Calculated properties

* HfS₂ (hafnium disulfide) in No. 166, S monovacancy: r2SCAN+rVV10 with HSE06 band edges (remark: further charges may be stable) transition level ε(2+/+) measured from the VBM 1.70 eV, transition level ε(2+/+) measured down from the CBM 0.08 eV, transition level ε(+/0) measured from the VBM 1.76 eV, donor ionization energy (+/0) 0.02 eV
* Sr2Bi2O2Se3 in C2/m, O vacancy: r2SCAN with HSE06 band edges (remark: further charges may be stable) transition level ε(2+/0) measured from the VBM 0.74 eV, transition level ε(2+/0) measured down from the CBM 0.95 eV
* m-zirconia, La substitutional on Zr adjacent to a N substitutional on O: HSE06 transition level ε(3+/+) measured from the VBM 1.62 eV, transition level ε(3+/+) measured down from the CBM 3.59 eV, transition level ε(+/0) measured from the VBM 2.04 eV, donor ionization energy (+/0) 3.17 eV, transition level ε(0/2-) measured from the VBM 2.29 eV, transition level ε(0/2-) measured down from the CBM 2.92 eV
* wurtzite GaN in P63mc, Be on Ga's site next to P on N's site: HSE06 (remark: Be_Ga–P_N(+5) can rearrange into a lower defect; Be_Ga–P_N(+5) has rearranged away from the named sites; Be_Ga–P_N(+5) may not be converged; Be_Ga–P_N can rearrange into a lower defect) transition level ε(5+/+) measured from the VBM 0.38 eV, transition level ε(5+/+) measured down from the CBM 2.82 eV
* Mg2NF in I41/amd, Mg vacancy: r2SCAN with HSE06 band edges transition level ε(-/2-) measured from the VBM 1.90 eV, transition level ε(-/2-) measured down from the CBM 1.70 eV
* Ca₃SeS₂ in No. 164, Se interstitial: r2SCAN with HSE06 band edges transition level ε(2+/+) measured from the VBM 0.29 eV, transition level ε(2+/+) measured down from the CBM 2.82 eV, transition level ε(+/0) measured from the VBM 0.52 eV, donor ionization energy (+/0) 2.59 eV
* ordered Cd₀.₈₇₅Zn₀.₁₂₅Te in No. 216, Cd interstitial: r2SCAN+rVV10 with HSE06 band edges (remark: further charges may be stable) transition level ε(2+/0) measured from the VBM 1.18 eV, transition level ε(2+/0) measured down from the CBM 0.43 eV
* Ti₃Y₄GeO₁₄ in No. 166, Ge monovacancy: HSE06 transition level ε(+/0) measured from the VBM 1.61 eV, donor ionization energy (+/0) 2.88 eV, transition level ε(0/4-) measured from the VBM 1.82 eV, transition level ε(0/4-) measured down from the CBM 2.67 eV
* Y(SeO3)F in P21/m, N on O's site, site 2e at 0.08 0.25 0.48: r2SCAN with HSE06 band edges transition level ε(+/0) measured from the VBM 1.89 eV, donor ionization energy (+/0) 3.61 eV, acceptor ionization energy (0/-) 2.37 eV, transition level ε(0/-) measured down from the CBM 3.13 eV
* Sr₃P₆O₆N₈ in No. 147, Li substitutional on Sr, crystallographic site 2d, x/a = 1/3, y/b = 2/3, z/c = 0.12: r2SCAN with HSE06 band edges (remark: further charges may be stable) acceptor ionization energy (0/-) 0.76 eV, transition level ε(0/-) measured down from the CBM 5.25 eV
* Zn4SeS3 in P-43m, Zn vacancy: r2SCAN with HSE06 band edges (remark: further charges may be stable) transition level ε(-/2-) measured from the VBM 1.21 eV, transition level ε(-/2-) measured down from the CBM 1.82 eV
* CuAlBr₄ (copper(I) tetrabromoaluminate) in No. 112, H in an interstitial position: r2SCAN+rVV10 with HSE06 band edges transition level ε(+/0) measured from the VBM 1.04 eV, donor ionization energy (+/0) 2.95 eV, acceptor ionization energy (0/-) 1.89 eV, transition level ε(0/-) measured down from the CBM 2.10 eV
* YCuSe₂ (yttrium copper selenide) in No. 12, Mg substitutional on Y: HSE06 acceptor ionization energy (0/-) 0.04 eV, transition level ε(0/-) measured down from the CBM 1.93 eV
* MgCu₂SiTeSe₃ in No. 8, Te monovacancy: DD-RSH-CAM (remark: further charges may be stable) transition level ε(2+/+) measured from the VBM 0.52 eV, transition level ε(2+/+) measured down from the CBM 1.76 eV, transition level ε(+/0) measured from the VBM 0.67 eV, donor ionization energy (+/0) 1.60 eV
* Ba2Si in Pnma, Na on Ba's site, site 4c at 0.15 0.25 0.58: r2SCAN with HSE06 band edges acceptor ionization energy (0/-) 0.01 eV, transition level ε(0/-) measured down from the CBM 0.30 eV
* AlTlSiO₄ in No. 62, F substitutional on O, 4c lattice site at (0.01, 0.25, 0.56) in reduced coordinates: HSE06 transition level ε(+/0) measured from the VBM 4.78 eV, donor ionization energy (+/0) 0.04 eV
* Bi₃TaO₇ (bismuth tantalum oxide) in No. 2, Mn substitutional on Ta, 1b site (0, 0, 0.5): r2SCAN with HSE06 band edges (remark: further charges may be stable) transition level ε(+/-) measured from the VBM 0.40 eV, transition level ε(+/-) measured down from the CBM 3.32 eV, transition level ε(-/2-) measured from the VBM 1.95 eV, transition level ε(-/2-) measured down from the CBM 1.78 eV, transition level ε(2-/3-) measured from the VBM 2.68 eV, transition level ε(2-/3-) measured down from the CBM 1.04 eV
* SrTiO3 in Imma, interstitial Ti: HSE06 (remark: By its imaginary polar vibration the perfect crystal would distort at 0 K, and these numbers are for the undistorted form) transition level ε(4+/3+) measured from the VBM 2.58 eV, transition level ε(4+/3+) measured down from the CBM 0.81 eV
* Sc₂O₂S (scandium oxysulfide) in No. 194, Sc monovacancy: r2SCAN with HSE06 band edges transition level ε(+/2-) measured from the VBM 0.78 eV, transition level ε(+/2-) measured down from the CBM 2.41 eV, transition level ε(2-/3-) measured from the VBM 0.96 eV, transition level ε(2-/3-) measured down from the CBM 2.22 eV
* wurtzite ZnO in P63mc, Al on Zn's site next to Sn on Zn's site: HSE06 transition level ε(3+/+) measured from the VBM 2.01 eV, transition level ε(3+/+) measured down from the CBM 0.52 eV
* CdSnSbP in Cc, interstitial H: HSE06 transition level ε(+/0) measured from the VBM 0.59 eV, donor ionization energy (+/0) 0.00 eV
* LaSeF (lanthanum fluoride selenide) in No. 194, N substitutional on Se: DD-RSH-CAM transition level ε(3+/+) measured from the VBM 0.89 eV, transition level ε(3+/+) measured down from the CBM 2.17 eV, transition level ε(+/-) measured from the VBM 1.77 eV, transition level ε(+/-) measured down from the CBM 1.29 eV
* YAl₇N₈ (yttrium aluminum nitride) in No. 8, N monovacancy, 2a site at (0.7, 0, 0.01): DD-RSH-CAM (remark: further charges may be stable) transition level ε(3+/2+) measured from the VBM 1.83 eV, transition level ε(3+/2+) measured down from the CBM 3.40 eV, transition level ε(2+/+) measured from the VBM 1.98 eV, transition level ε(2+/+) measured down from the CBM 3.24 eV, transition level ε(+/0) measured from the VBM 4.56 eV, donor ionization energy (+/0) 0.67 eV
* α-quartz silica in No. 154, C substitutional on Si adjacent to K in an interstitial position: r²SCAN (remark: the host may rearrange around C_Si–K_i(-1)) acceptor ionization energy (0/-) 4.91 eV